First-principles data

With rSCAN, we obtain for YAg3P (space group P4mm) a volume per atom of 19.7 Å³ per atom.